First-principles data

Al2BAs3 (P3m1)
functional: r2SCAN meta-GGA
length of lattice vector a: 3.814 Å
c: 9.479 Å
volumetric mass density: 4.027 g/cm3
⟨dNN⟩: 2.270 Å
d_min(B–first shell): 2.078 Å
longest center-to-vertex distance in the B coordination polyhedron: 2.297 Å

SrRhGa (P4/nmm)
functional: r2SCAN meta-GGA
density of states within about 0.2 eV of the Fermi energy: 0.235 states/eV per atom

Hf5Mo (Cmmm)
functional: r2SCAN meta-GGA
density of states within about 0.2 eV of the Fermi energy: 0.946 states/eV per atom

Ga2Al2As3Sb (Amm2)
functional: r2SCAN meta-GGA
remark: without LO-TO splitting
highest phonon wavenumber at q = 0 (without LO–TO splitting): 360 1/cm

ordered Mg0.5Hg0.5O (R-3m), under uniaxial strain of +2.4% in the [0001] direction
functional: DD-RSH-CAM
computed minimum direct band gap: 4.288 eV

La2AgAu (Amm2)
functional: DFT (PBEsol)
volume per atom: 27 Å^3/atom

K2Ag2TiS4 (C222)
functional: PET-MAD-S 1.6 (machine-learned potential)
remark: without LO-TO splitting
highest phonon wavenumber at q = 0 (without LO–TO splitting): 398 1/cm

GaB2P3 (P3m1), -0.8% isotropic strain within the (0001) plane
functional: r2SCAN meta-GGA
lowest q = 0 optical phonon frequency ν_opt (minus sign if imaginary): 113.5 1/cm

Sr2CN2F2 (P-3m1)
functional: PET-MAD-S 1.6 (machine-learned potential)
volume per atom: 17 Å^3/atom

MoZr2TiN4 (Cmmm)
functional: HSE06 hybrid DFT
density of states within about 0.2 eV of the Fermi energy: 0.192 states/eV per atom

Pb2CdSnTe4 (R-3m)
functional: DFT (PBEsol)
shear modulus (VRH average): 19.90 GPa
E_VRH: 52.46 GPa
single-crystal elastic constant C11: 73.64 GPa
single-crystal elastic constant C12: 32.42 GPa
single-crystal elastic constant C13: 38.48 GPa
single-crystal elastic constant C33: 66.67 GPa

LiBa4AgC2O10 (I-42m)
functional: DFT-LDA
computed bandgap energy: 1.6 eV

NaAuGeSe2 (P2/c)
functional: DFT (PBEsol)
low-frequency dielectric constant: 22

HgTe (P3221), -1% biaxial strain in the (11-20) plane
functional: PET-OMAD-S (machine-learned potential)
lowest q = 0 optical phonon frequency ν_opt (minus sign if imaginary): 19.43 1/cm

KSbSe2 (C2/c), lattice parameters set to KSbS2 values
functional: r2SCAN meta-GGA
⟨dNN⟩: 2.726 Å
Se-site bond length averaged over the 2 nearest neighbours: 2.703 Å

In4Al3Sb7 (R3m)
functional: PET-MAD-S 1.6 (machine-learned potential)
E_f: -0.2 eV/atom